Computed values

Task: estimate the DFT-HSE06 result for a Si vacancy near the interface of SiO2 on 4H-SiC(11-20) (2.3 Å from interface 1, 4H-SiC side) (remark: one site in one model; shallow levels aren't counted; the defect moves or rebonds away from this site; a broken-symmetry spin state).
Answer: stable charge state at the VBM of 4H-SiC 2 e and q(E<sub>F</sub> = E<sub>C</sub>), 4H-SiC -3 e